Calculated properties

gas-phase abstraction reaction of Si(OCH3)4 with CH3 to give Si(OCH2)(OCH3)3 and CH4 by ωB97X-D3(BJ) -> R_C–H (reacting bond in reactant 1) 1.10 Å, Mayer bond index for the C-H bond that reacts in the first reactant 0.97, reaction-centre C charge in the first reactant by Hirshfeld partitioning -0.02 e
the transition state of the gas-phase abstraction Co(acac)2 + NH2 → Co(CH3C(O)CHC(CH2)O)(acac) + NH3, quintet path; acac: acetylacetonate by ωB97X-D3(BJ) -> breaking carbon–hydrogen bond distance 1.29 Å, bond order (Mayer) of the C–H bond undergoing cleavage 0.59, d(N–H) of the forming bond 1.31 Å, Mayer bond index for the forming N-H bond 0.48
transition state of the gas-phase abstraction Ni(dmap)2 + CH3 → Ni(CH3N(CH3)CH2C(CH3)O)(dmap) + CH4, doublet path; dmap: 1-dimethylamino-2-propoxide by ωB97X-D3(BJ) -> breaking carbon–hydrogen bond distance 1.24 Å, bond order (Mayer) of the C–H bond undergoing cleavage 0.60, d(C–H) of the forming bond 1.55 Å, Mayer bond index for the forming C-H bond 0.41
product complex of the gas-phase abstraction Ru(Me-amd)2(CO)2 + OH → Ru(CH3NC(CH2)NCH3)(Me-amd)(CO)2 + H2O, doublet; Me-amd: N,N'-dimethylacetamidinate by ωB97X-D3(BJ) -> scissile C–H bond distance 3.54 Å, C-H Mayer bond order (bond broken by the reaction) 0.00, O–H distance (bond formed in the reaction) 0.98 Å, Mayer bond order of the O–H bond formed in the reaction 0.99
reactant complex for gas-phase abstraction from Nb(CH3O)5 by atomic oxygen to give Nb(CH3O)4(HCHO) and OH, S = 1 by ωB97X-D3(BJ) -> scissile C–H bond distance 1.10 Å, C-H Mayer bond order (bond broken by the reaction) 0.97, O–H distance (bond formed in the reaction) 2.71 Å, Mayer bond order of the O–H bond formed in the reaction 0.00
vapor-phase abstraction reaction of Si(CH3)4 with hydrogen atoms producing Si(CH2)(CH3)3 and H2 by ωB97X-D3(BJ) -> R_C–H (reacting bond in reactant 1) 1.10 Å, Mayer bond index for the C-H bond that reacts in the first reactant 0.93, reaction-centre C charge in the first reactant by Hirshfeld partitioning -0.24 e
product complex of the gas-phase abstraction Ti(CH3CH(CH3)O)4 + OH → Ti(CH3CH(CH2)O)(CH3CH(CH3)O)3 + H2O, total electron spin 1/2 by ωB97X-D3(BJ) -> scissile C–H bond distance 3.70 Å, C-H Mayer bond order (bond broken by the reaction) 0.00, O–H distance (bond formed in the reaction) 0.98 Å, Mayer bond order of the O–H bond formed in the reaction 0.97
the reactant complex of the gas-phase abstraction Ru(EtCp)(dmpd) + F → Ru(cyclo[C(CH2CH2)CHCHCHCH])(dmpd) + HF, doublet; dmpd: 2,4-dimethylpentadienyl by ωB97X-D3(BJ) -> scissile C–H bond distance 1.10 Å, C-H Mayer bond order (bond broken by the reaction) 0.96, F–H distance (bond formed in the reaction) 2.59 Å, Mayer bond order of the F–H bond formed in the reaction 0.00